DFT results

TlGa5Te8 (space group I-4m2, no. 119) by r2SCAN+rVV10 => average volume per atom 32.0 Å³/atom